Tl₂TiO₃ in Pnma, No. 62
functional: HSE06
formation energy: -1.95 eV/atom

Ti₄TaV in C2/m, No. 12
functional: r2SCAN
formation energy: 0.04 eV/atom

Fe4Si in I4/m
functional: r2SCAN
mean energy of a set of vacancies: 1.24 eV

TiS in P-6m2, No. 187, (11-22) face
functional: r2SCAN+rVV10
work function: 3.13 eV

BaLaAgTe₃ in Pnma, No. 62
functional: r2SCAN+rVV10
density: 6.21 g/cm³
energy above competing phases: -35 meV/atom
cohesive energy: 4.42 eV/atom

MoSn₂ in P6₂22, No. 180
functional: r2SCAN
elongation of the equilibrium shape: 1.1
flatness of the equilibrium shape: 1
mean surface energy of the equilibrium shape: 1.15 J/m²
formation energy of a 5 nm particle: 0.252 eV per atom
sphericity of the equilibrium shape: 0.94

RbNbO(AsO₄)Cl in P4/nmm, No. 129
functional: r2SCAN+rVV10
magnetic moment: 0.00 μB/atom

YAl in Cmcm, No. 63
functional: r2SCAN
formation energy: -0.47 eV/atom

HfZnGe₂ in P4/nmm, No. 129
functional: r2SCAN
computed band gap: 0.00 eV

ZrTe₂S in P2₁/m, No. 11, (10-2) face
functional: rev-vdW-DF2
work function: 4.83 eV

Zn2Mo3O8 in P63mc
functional: r2SCAN
density: 6.36 g/cm³
energy above competing phases: -31 meV/atom
cohesive energy: 5.27 eV/atom

CuCd₂AlTe₄ in I-42m, No. 121
functional: r2SCAN
density: 5.51 g/cm³
energy above competing phases: 15 meV/atom
cohesive energy: 2.82 eV/atom

V3SeCl7 in P3m1
functional: HSE06
computed band gap: 2.13 eV

La₄Sb₂Te in I-42d, No. 122
functional: r2SCAN+rVV10
shear modulus: 31 GPa
Young's modulus: 79 GPa

BaYAgSe₃ in Cmcm, No. 63
functional: HSE06
computed least direct gap: 2.38 eV

Y₇Al₂₄CrO₄₈ in C2, No. 5
functional: HSEsol
remark: the magnetic order is undecided
magnetic moment: 0.04 μB/atom